At the r2SCAN meta-GGA level, La5ZnSn2 (space group I4/mcm) shows an unscreened plasma frequency of 1.93 eV, an rms Fermi velocity ⟨v_F²⟩^(1/2) of 2.28 ×10⁵ m/s, a product of electrical resistivity ρ and carrier mean free path λ of 32.8 ×10⁻¹⁶ Ω m², a smallest principal plasma frequency of 1.73 eV, a largest principal value of ωp of 2.28 eV and a ρ0λ along the best axis of 27.7 ×10⁻¹⁶ Ω m².

At the r2SCAN+U+rVV10 level, Fe2SbBr8 (space group C2/m) shows an average Fe Bader charge of 1.25 e, an average Sb Bader charge of 1.48 e and an average Br Bader charge of -0.50 e.

At the r2SCAN meta-GGA level, TaNi15Ge4 (space group P4/mmm) shows a n(Ge 4p) per atom summed over filled states of 3.1 and a Ge 4p-band center vs. EF (occupied states) of -5.08 eV.

According to r2SCAN meta-GGA, PtCuAsSe2 (space group Cmc21) has a Cu 3d contribution to N(EF) in states per eV per Cu atom of 0.062, a Pt 5d contribution to N(EF) in states per eV per Pt atom of 0.11, an As 4s contribution to N(EF) in states per eV per As atom of 0.032, an As 4p contribution to N(EF) in states per eV per As atom of 0.045 and a Se 4p contribution to N(EF) in states per eV per Se atom of 0.098.

At the r2SCAN+rVV10 level, PaCa2Cs3Se6 (space group C2/m) shows an EFG tensor eigenvalue Vzz for Ca of 0.73 ×10²¹ V/m², a quadrupole asymmetry parameter for calcium of 0.26, an abs(CQ) for Ca of 0.721 MHz, a highest zero-field quadrupole resonance frequency of the Ca nuclei of 0.153 MHz, an EFG tensor eigenvalue Vzz for Pa of 7.05 ×10²¹ V/m² and a quadrupole asymmetry parameter for protactinium of 0.23.

At the r2SCAN+rVV10 level, CuAgCs2Cl4 (space group Fddd) shows a distance to the convex hull of 47 meV atom⁻¹, an atomisation energy per atom of 3.23 eV atom⁻¹ and a calculated density of 4.03 g/cm3.

According to r2SCAN meta-GGA, Nb2Ac3N5S2 (space group I4/mmm) has an electron effective mass mn* (density of states) of 0.52 m_0, a CB effective density of states at 300 K of 9.5e+18 cm⁻³, an energy distance from the lowest conduction band to the next of 0.12 eV, a mh of 1.2 m_0, a mh* (DOS) of 2.7 m_0 and a NV (300 K) of 1.1e+20 cm⁻³.

At the r2SCAN meta-GGA level, Ir6MoTi (space group P4/mmm) shows a n(Ti 3d) per atom summed over filled states of 2.8, a Ti 3d-band center vs. EF (occupied states) of -2.98 eV, a n(Mo 4d) per atom summed over filled states of 5.1, a Mo 4d-band center vs. EF (occupied states) of -3.89 eV, a n(Ir 5d) per atom summed over filled states of 7.9 and an Ir 5d-band center vs. EF (occupied states) of -3.72 eV.